r2SCAN gives hexagonal LuTeH (P-6m2) (remark: doubtful) a m_e* of 0.29 mₑ.
MS2 predicts that CsLiCdTe2 (I-4m2) has a m_e* of 0.21 mₑ.
PBEsol gives cubic ordered Mg0.25Cd0.75Se (P-43m) a m_e* of 0.09 mₑ.
HISS+SOC predicts that rhombohedral Zn3MgSe3Te (R3m) has a m_e* of 0.16 mₑ.